praseodymium-doped Hf₀.₅Zr₀.₅O₂ in the polar Pca2_1 phase, Pr on 6.25% of cation sites with compensating V_O on 1.56% of O sites, stress-free, single Hf₁₅Zr₁₅Pr₂O₆₃ special quasirandom structure, collective polarization reversal through the Pbcm intermediate with oxygen crossing the cation planes
functional: r2SCAN+rVV10
remark: 4f levels left out
VTS per cation: 33.40 Å^3
calculated electronic band gap (at the transition state): 4.0 eV

wz-ZnO with a cation-site Cd concentration of 8.33%, (0001) film, +3% biaxial strain, Zn₄₄Cd₄O₄₈ SQS cell, homogeneous polarization switching via the h-BN-like structure
functional: r2SCAN+rVV10
VTS per cation: 22.66 Å^3
axial ratio c/a at the transition state: 1.387
calculated electronic band gap (at the transition state): 1.3 eV

polar orthorhombic (Pca21) Hf0.5Zr0.5O2 with Be on 3.12% of the cation sites and compensating vacancies on 1.56% of the O sites, clamped to the polar phase's (001) plane at +2% biaxial strain, in its own lowest orientation, one quasi-random Zr16Hf15BeO63 cell
functional: r2SCAN+rVV10
volume per cation site: 34.26 Å^3
mean of the two in-plane normal stresses (positive in tension): 5.4 GPa

rock salt AlN with Be on 4.17% of the cation sites and Sn on 4.17% of the cation sites, stress-free, one quasi-random Al44Be2Sn2N48 cell
functional: r2SCAN+rVV10
volume per cation site: 16.74 Å^3

zinc blende AlN with In on 4.17% of the cation sites and Gd on 4.17% of the cation sites, stress-free, one quasi-random Al44In2Gd2N48 cell
functional: r2SCAN+rVV10
volume per cation site: 21.72 Å^3

wurtzite AlN with Si on 6.25% of the cation sites and compensating vacancies on 2.08% of the cation sites, (0001) film at +2% biaxial strain, one quasi-random Al44Si3N48 cell, uniform polarization reversal through the layered hexagonal structure
functional: r2SCAN+rVV10
VTS per cation: 18.57 Å^3
axial ratio c/a at the transition state: 1.364
calculated electronic band gap (at the transition state): 3.9 eV

wurtzite Al0.75Sc0.25N with P on 2.08% of the anion sites, stress-free, one quasi-random Al36Sc12PN47 cell, uniform polarization reversal through the layered hexagonal structure
functional: r2SCAN+rVV10
VTS per cation: 21.60 Å^3
axial ratio c/a at the transition state: 1.273
calculated electronic band gap (at the transition state): 1.9 eV

layered hexagonal (held flat) GaN with Sr on 8.33% of the cation sites and Ge on 8.33% of the cation sites, stress-free, one quasi-random Ga40Sr4Ge4N48 cell
functional: r2SCAN+rVV10
volume per cation site: 23.30 Å^3
ratio of lattice constants c/a: 1.376

HfO₂:(Ba,Mo) in the polar Pca2₁ phase, on 3.12% and 3.12% of cation sites respectively, unstressed, one Hf₃₀BaMoO₆₄ SQS, +P to −P along the lowest unconstrained path located, 32 f.u. switched
functional: r2SCAN+rVV10
VTS per cation: 33.72 Å^3
calculated electronic band gap (at the transition state): 2.6 eV

antipolar orthorhombic (Pbca) HfO2 with La on 6.25% of the cation sites and P on 6.25% of the cation sites, stress-free, one quasi-random Hf28La2P2O64 cell
functional: r2SCAN+rVV10
volume per cation site: 34.06 Å^3

polar orthorhombic (Pca21) ZrO2 with La on 6.25% of the cation sites and compensating vacancies on 1.56% of the O sites, (111) film at -3% biaxial strain, one quasi-random Zr30La2O63 cell, uniform polarization reversal with oxygen crossing the cation planes, through Pbcm
functional: r2SCAN+rVV10
VTS per cation: 32.98 Å^3
calculated electronic band gap (at the transition state): 3.6 eV

wurtzite AlN with Be on 16.7% of the cation sites and Ti on 16.7% of the cation sites, stress-free, one quasi-random Al32Be8Ti8N48 cell, lowest unconstrained path found for polarization reversal in 48 formula units
functional: r2SCAN+rVV10
VTS per cation: 20.80 Å^3
axial ratio c/a at the transition state: 1.589
calculated electronic band gap (at the transition state): 1.8 eV

GaN:Li,Ti (12.5 and 25 cat%, respectively), layered hexagonal structure with the layers fixed flat, zero stress, one Ga₃₀Ti₁₂Li₆N₄₈ special quasirandom structure (SQS)
functional: r2SCAN+rVV10
volume per cation site: 22.00 Å^3
ratio of lattice constants c/a: 1.331

orthorhombic antipolar ZrO₂ (space group No. 61, Pbca) containing gallium on 6.25% of its cation sites and charge-balancing oxygen vacancies on 1.56% of its O sites, epitaxially strained to the (111) plane of the polar phase at 0% biaxial strain, in its own lowest-energy orientation, single Zr₃₀Ga₂O₆₃ SQS
functional: r2SCAN+rVV10
volume per cation site: 33.46 Å^3
mean of the two in-plane normal stresses (positive in tension): 0.2 GPa

GaN:Mg,Mo (6.25 and 2.08 cat%, respectively), layered hexagonal structure with the layers fixed flat, zero stress, one Ga₄₄Mg₃MoN₄₈ special quasirandom structure (SQS)
functional: r2SCAN+rVV10
volume per cation site: 22.30 Å^3
ratio of lattice constants c/a: 1.406

NaCl-type Al₀.₆₇Sc₀.₃₃N with 8.33% Zn and 8.33% Si substitution on the cation sublattice, zero stress, one Al₂₄Sc₁₆Si₄Zn₄N₄₈ special quasirandom structure (SQS)
functional: r2SCAN+rVV10
volume per cation site: 18.84 Å^3